First-principles data

Within ωB97M-V//ωB97X-D3(BJ), the gas-phase dissociative ionization e⁻ + Ru(Me-amd)2(CO)2 → Ru(Me-amd)2(CO)⁺ + CO + 2 e⁻ (Me-amd: N,N'-dimethylacetamidinato) (remark: not checked against measurements) is found to have a 0 K thermochemical limit for the reaction of 8.09 eV.
the gas-phase dissociative ionization e⁻ + Mo(NtBu)F2 → MoF2⁺ + NtBu + 2 e⁻ was studied in ωB97M-V//ωB97X-D3(BJ) (remark: not checked against measurements), where its 0 K thermochemical limit for the reaction equals 13.45 eV.
the gas-phase ion-pair formation e⁻ + AlCl(NHtBu) → Al(NHtBu)⁺ + Cl⁻ + e⁻ was studied in B2GP-PLYP-D3(BJ)//ωB97X-D3(BJ) (remark: not checked against measurements), where its 0 K thermochemical limit for the reaction equals 7.60 eV.
the gas-phase dissociative electron attachment e⁻ + GaHI2 → GaI2⁻ + H was studied in B2GP-PLYP-D3(BJ)//ωB97X-D3(BJ) (remark: not checked against measurements), where its 0 K thermochemical limit for the reaction equals -0.14 eV.
Within r²SCAN-D4//ωB97X-D3(BJ), the gas-phase dissociative ionization e⁻ + HfCl3(NH3) → HfCl2(NH3) + Cl⁺ + 2 e⁻ (remark: not checked against measurements) is found to have a 0 K thermochemical limit for the reaction of 18.52 eV.
the gas-phase dissociative ionization e⁻ + BMe2(NHMe) → BMe(NHMe) + CH3⁺ + 2 e⁻ was studied in ωB97M-V//ωB97X-D3(BJ) (remark: not checked against measurements), where its 0 K thermochemical limit for the reaction equals 14.20 eV.
Within CCSD(T)//ωB97X-D3(BJ), the gas-phase ion-pair formation e⁻ + HfF2(NMe2) → HfF(NMe2)⁺ + F⁻ + e⁻ (remark: not checked against measurements) is found to have a 0 K thermochemical limit for the reaction of 9.96 eV.
the gas-phase dissociative electron attachment e⁻ + GeMe(OH) → GeMe⁻ + OH was studied in CCSD(T)//ωB97X-D3(BJ) (remark: not checked against measurements), where its 0 K thermochemical limit for the reaction equals 3.61 eV.
the gas-phase DI process e⁻ + TaCl₅(NH₃) → 2e⁻ + TaCl₅⁺ + NH₃ was studied in ωB97M-V//ωB97X-D3(BJ) (remark: not checked against measurements), where its 0 K thermochemical limit for the reaction equals 11.51 eV.
Within ωB97M-V//ωB97X-D3(BJ), the gas-phase ion-pair formation e⁻ + ZnMe(nPr) → ZnMe⁻ + nPr⁺ (rearranged) + e⁻ (remark: not checked against measurements) is found to have a 0 K thermochemical limit for the reaction of 9.20 eV.
Within r²SCAN-D4//ωB97X-D3(BJ), the gas-phase dissociative ionization e⁻ + EtC≡CEt → CH3CH2CC⁺ (rearranged) + C2H5 + 2 e⁻ (parent molecule: 3-hexyne) is found to have a 0 K thermochemical limit for the reaction of 12.88 eV.
Within PBE0-D3(BJ)//ωB97X-D3(BJ), the gas-phase dipolar dissociation e⁻ + Ir(PH₃) → PH₃⁺ + Ir⁻ + e⁻ (remark: not checked against measurements) is found to have a 0 K thermochemical limit for the reaction of 10.41 eV.